When the (100) BCo surface in Pnma, #62 (film thickness 10.2 Å) is calculated with LDA, the WF is 4.69 eV.
When the (110) Ag2AlSc surface in Fm-3m, #225 (film thickness 4.6 Å) is calculated with PBE, the WF is 3.46 eV.
We ran PBE on the (100) Fe2Si2Zr surface in I4/mmm, #139 (film thickness 7.6 Å) (remark: doubtful) and found that its WF is 4.68 eV.
We ran PBEsol on the (111) K2PtCl6-type Cl6Rb2W surface (film thickness 17.0 Å) and found that its WF is 3.98 eV.
When a two-dimensional structure of PtSTe in P3m1, #156 (N = 2 layers) is calculated with PBE+D3(BJ) (remark: doubtful), the WF is 4.06 eV.
We ran PBEsol on the (11-20) WC-type NW surface (film thickness 7.1 Å) and found that its WF is 4.60 eV. In the lab, NW (phase not stated) shows a work function of 5 eV.
When a (100)-oriented film of Si2TiZr (thickness ≈ 7 Å, indices referred to the ordered cell, Ta substituted for the outermost Ti) is calculated with HSE06 (remark: doubtful: this k-mesh is coarse for a metal), the WF is 3.81 eV.
We ran PBE+D3 on a sheet of GaSbSe2Te in R3m (3 layers) (remark: doubtful) and found that its WF is 5.36 eV.
When the (100) Al3NiRu surface in I4mm, #107 (film thickness 6.1 Å) is calculated with PBEsol, the WF is 4.05 eV.
When the (11-20) AuNiSn2 surface in P-3m1, #164 (film thickness 12.5 Å) is calculated with r²SCAN, the WF is 4.57 eV.
When the (100) Co2IrNi surface in P2_1/m, #11 (film thickness 10.3 Å) is calculated with PBE, the WF is 4.67 eV.
When the (001) surface of MnP-type WP in Pnma (12.5 Å film) is calculated with PBE, the WF is 4.82 eV.
We ran PBE on the (100) HfSeSi surface in P4/nmm, #129 (film thickness 8.9 Å) and found that its WF is 4.58 eV.
We ran PBE on the (010) surface of VPtNi in Imm2 (5.5 Å film) and found that its WF is 4.49 eV.
We ran r²SCAN on the (110) surface of full-Heusler Co2ZrGa in Fm-3m (8.5 Å film) (remark: doubtful) and found that its WF is 3.94 eV.
We ran PBE on a (110)-oriented film of Al2CoIr (around 8 angstroms thick, outermost aluminum swapped out for germanium) and found that its WF is 4.78 eV.
We ran PBEsol on the (0001) hexagonal NbSi2 surface (film thickness 4.4 Å) and found that its WF is 4.38 eV. Measurements on NbSi2 (P6222) find a work function of 4.18 eV (298 K).
We ran PBEsol on the (100) surface of FeB-type HfSi in Pnma (6.8 Å film) and found that its WF is 2.97 eV.
When the (010) N3Ti2Zr surface in Immm, #71 (film thickness 4.4 Å) is calculated with PBEsol, the WF is 2.68 eV.
When the (110) CoNiPd2 surface in Pmmm, #47 (film thickness 4.3 Å) is calculated with PBEsol, the WF is 5.18 eV.
We ran PBE on La_Sr in a sheet of CuI2O2Sr2 (25% La-doped) and found that its WF is 4.54 eV.
We ran r²SCAN on a (100)-oriented film of GePt2Si (approximately 8 Å in thickness, {110}-oriented in the parent tetragonal frame, tin in place of the outermost germanium) and found that its WF is 4.44 eV.
When the (100) GeSiTi surface in Fdd2, #43 (film thickness 6.1 Å) is calculated with r²SCAN, the WF is 4.05 eV.
When the (100) Al5Co2Rh3 surface in C2/m, #12 (film thickness 6.0 Å) is calculated with PBE, the WF is 4.54 eV.